Fe5Al4Si (space group P4/mmm) by RPA@PBEsol (remark: doubtful: it includes the strain energy of another functional's geometry) → ΔE$_f$ -0.25 eV atom⁻¹
Ga$_3$B$_2$P$_3$Sb$_2$ (space group R3m, #160), under biaxial strain of -0.5% in the (0001) plane by DFT-r2SCAN → DOS within ~0.2 eV of E$_F$ 0.108 states/eV per atom, elastic strain energy 0.577 meV atom⁻¹, half-trace of the in-plane stress tensor (compression negative) -0.904 GPa
TiCrNiAl (space group F$\bar{4}$3m, #216) by PET-OMat-S (machine-learned potential) → shear modulus (VRH average) 60.36 GPa, Young's modulus (Voigt–Reuss–Hill average) 158.7 GPa, elastic stiffness coefficient c$_{11}$ 193.4 GPa, elastic stiffness coefficient c$_{12}$ 117.3 GPa, elastic stiffness coefficient c$_{44}$ 82.21 GPa, VRH Poisson's ratio 0.315
NbIr$_3$ (space group Pm$\bar{3}$m, #221), +3% strain along [111], no Poisson relaxation by SCAN → DOS within ~0.2 eV of E$_F$ 0.347 states/eV per atom, average electron speed at the Fermi level 6.344 10⁵ m/s, elastic strain energy 27.65 meV atom⁻¹, uniaxial stress (tension positive) 19.87 GPa
CrMoSi$_3$C$_5$ (space group R3m, #160) by DFT-r2SCAN → calculated E$_g$ 0.00 eV
AgHg$_2$GaTe$_4$ (space group I$\bar{4}$2m, #121) by MACE-MPA-0 (machine-learned potential) → incompressibility 35 GPa
Cs$_2$KMoBrF$_5$ (space group I4mm, #107), under biaxial strain of -3% in the (001) plane by r2SCAN+D3(BJ)-ATM → largest atomic spin magnetic moment 1.951 μB, elastic strain energy 6.908 meV atom⁻¹, half-trace of the in-plane stress tensor (compression negative) -1.226 GPa
SrRuCoAs$_2$ (space group I$\bar{4}$m2, #119) by DFT-r2SCAN → calculated E$_g$ 0.00 eV